gaseous ZnCl2(NMe3), name: dichloro(trimethylamine)zinc / ωB97M-V//ωB97X-D3(BJ) / change in cation energy upon optimization from the neutral structure to loosely bound fragments -1.59 eV
metal–ferroelectric–metal stack (P4mm PbTiO3 (001) film, TiN (001) electrodes, short-circuited), 17 cation planes thick, ending in PbO, rock-salt TiN strained to fit the film, abrupt single-domain model / r²SCAN+rVV10 (remark: not checked against measurements) / mean out-of-plane polar shift between the cation and anion sublattices in the bulk 0.41 Å
InGaZnO4 with an amorphous structure, Ga atom (bonded to 4 O; 2.51 Å from the defect) at interstitial H (charge -1; as a hydroxyl; nearest metals Zn at 2.4 Å, Zn at 2.5 Å, Ga at 2.5 Å, Ga at 2.5 Å and In at 2.8 Å) / HSE06 on r²SCAN geometries (remark: such values missed their lab check; a learned potential made the glass; metals trap two of the electrons, and in HSE06 such forms are almost never as stable as charge +1) / ⁷¹Ga quadrupole coupling constant (C_Q) 12.6 MHz
single Pd atom on freestanding 1H-WSe2 monolayer with an Se divacancy formed by removing the top and bottom Se atoms of one column / HSE06+rVV10 on r²SCAN+rVV10 geometries (remark: not checked against measurements) / activation energy for penetration of the sheet from the site where it lands 3.10 eV